Simulation summary

m-HfO2, defect pair of a Ba atom occupying a Hf lattice site and F in an interstitial position (Ba_Hf–F_i), charge 0, spin 1/2, about C1 symmetry, nucleus: Hf with 7 O at 2.05 to 2.19 Å, 2.08 Å from the atom with the most spin; r²SCAN on HSE06 geometries (remark: a lower, rearranged state exists); net spin on the atom (in its Voronoi cell) -0.018 electrons
4H-SiC, defect pair of a Cl atom occupying a C lattice site and a Ti atom occupying a Si lattice site (Cl_C–Ti_Si), 4H polytype, charge 0, spin 1/2, on the quasi-cubic site of C and the quasi-cubic site of Si, about Cs symmetry, nucleus: Si with 3 C at 1.82 to 1.84 Å and 1 Cl at 2.24 Å, 3.84 Å from the atom with the most spin, mean of 2 alike; DD-PBE0 on HSE06 geometries (remark: the ground state is unsure); net spin on the atom (in its Voronoi cell) 0.011 electrons
diamond cubic Si (Fd-3m), Zn on Si's site next to interstitial Cr, charge +1, spin 3/2, about C3v symmetry, nucleus: Si with 4 Si at 2.35 to 2.36 Å, 4.7 Å from the atom with the most spin, mean of 3 alike; r²SCAN on HSE06 geometries (remark: may be spin-contaminated); net spin on the atom (in its Voronoi cell) 0.003 electrons